According to DFT (LDA), As_O (site 2 of 3) in Y4S3O4 (Amm2) (1 out of 12) (remark: doubtful) has a net spin moment of the cell of 0.111 μB and a largest spin moment on one atom of 0.075 μB.
At the DFT (r2SCAN) level, Rb substituting for K in K2RuF2Cl4 (C2/m, #12) (1 of 8 replaced) shows a net spin moment of the cell of 8 μB and a largest spin moment on one atom of 1.594 μB.
At the DFT (r2SCAN) level, Cl_S (next to 1 Cr and 2 In) in a sheet of InCrS3 (1 out of 12) shows a net spin moment of the cell of 13 μB and a largest spin moment on one atom of 3.462 μB.
According to WC, a vanadium-on-Hg substitution in cinnabar HgTe (1 out of 12) has a net spin moment of the cell of 3 μB and a largest spin moment on one atom of 2.468 μB.